Calculated properties

Crystal	Space group	System	Functional	Remark	Ionization potential [eV]
Zn<sub>3</sub>S<sub>2</sub>Se	Cmc2<sub>1</sub>, #36	(110) slab, 3.8 Å thick film	HSE	-	6.86
GeI2	P63mc	sheet, 1 layer	r2SCAN+rVV10	-	6.02
Sr<sub>2</sub>PtNiO<sub>6</sub>	R-3, #148	(11-20) slab, 5.6 Å thick film	HSE	-	6.01
KTlSe3	Cmc21	(110) surface, 6.0 Å film	HISS+SOC	-	5.07
ordered Hg<sub>0.4</sub>Zn<sub>0.6</sub>Se<sub>0.6</sub>Te<sub>0.4</sub>	Cm, #8	(010) slab, 6.3 Å thick film	r2SCAN+D3(BJ)-ATM	-	5.56
AgCd<sub>2</sub>GaSe<sub>4</sub>	I-42m, #121	(100) slab, 15.0 Å thick film	HISS	-	6.83
Ga<sub>3</sub>SeS<sub>2</sub>	-	Cd<sub>Ga</sub> center (site 4 of 6) in a sheet, sublattice concentration 1/18	r²SCAN	-	6.05
CuAl<sub>2</sub>Se<sub>3</sub>I	Cm, #8	(010) slab, 9.7 Å thick film	mBEEF	-	5.37
ordered Mg<sub>0.5</sub>Zn<sub>0.5</sub>S	I-42d, #122	(110) slab, 3.9 Å thick film	BLYP	-	6.06
Rb<sub>2</sub>HgO<sub>2</sub>	I4/mmm, #139	(110) slab, 11.6 Å thick film	r²SCAN	-	3.96
Ga<sub>2</sub>AlNP<sub>2</sub>	I-4m2, #119	(100) slab, 3.6 Å thick film	r2SCAN+D3(BJ)	-	5.44
SrSiO<sub>3</sub>	Pna2<sub>1</sub>, #33	(010) slab, 11.3 Å thick film	r²SCAN	-	5.67
MgScGa	-	(110) film, about 9 Å thick	BEEF-vdW	-	4.08
CoTeO<sub>3</sub>	Pnma, #62	(001) slab, 10.5 Å thick film	HISS	not the ground state	7.07
Cs<sub>2</sub>In<sub>2</sub>As<sub>2</sub>O	C2/m, #12	(010) slab, 6.5 Å thick film	AM05	-	3.46
Mg<sub>2</sub>BN<sub>2</sub>Br	C2/c, #15	(001) slab, 12.2 Å thick film	TASK	-	5.93